First-principles data

## PbGe7 (P3m1)
PET-OMat-S (machine-learned potential) results
remark: without LO-TO splitting
ω_max(Γ): 261 cm⁻¹